Calculated properties

Compound  Symmetry  Method  Result  observed
CuAg₄TlSe₃  Aem2  r2SCAN  formation energy from the elements -0.19 eV per atom  -
HfLu₃N₄  Pm-3m  r2SCAN  volume 12.7 Å^3/atom  -
LiAlTiO4  Imma  r2SCAN  ρ 3.55 g cm⁻³; decomposition energy (negative if stable) 39 meV per atom; atomization energy per atom 6.13 eV per atom  -
SrAs2O6  P-31m  HSE06  calculated lowest direct bandgap 6.00 eV; ρ 4.96 g cm⁻³; decomposition energy (negative if stable) -81 meV per atom  -
CoThP  P6₃/mmc  r2SCAN  magnetic moment 0.00 μ_B/atom  -
NaB₂AsO₆  R-3  the RPA on the volume (on PBEsol's orbitals)  volume in the random-phase approximation 9.75 Å^3/atom  -
ReRuBr₆  P-31m  r2SCAN+rVV10  formation energy from the elements -0.37 eV per atom  -
Ac₃YTe₆  P2₁/m  r2SCAN+rVV10  ρ 7.18 g cm⁻³; decomposition energy (negative if stable) 5 meV per atom; atomization energy per atom 4.95 eV per atom  -
sodium manganese trichloride (NaMnCl₃)  Pnma  r2SCAN  formation energy from the elements -1.81 eV per atom  NaMnCl3 (R-3): formation enthalpy = -214.5 kcal/mol (298 K, solution calorimetry)
cubic Cs3Sb  Fm-3m  r2SCAN+rVV10  ρ 4.61 g cm⁻³; decomposition energy (negative if stable) 5 meV per atom; atomization energy per atom 1.86 eV per atom  density = 4.4 g/cm³ (cubic)
Li4TiO4  Fmm2  r2SCANh  formation energy from the elements -2.56 eV per atom  -
CoTeO₄  P2₁/c  r2SCAN+U  formation energy from the elements -1.26 eV per atom  -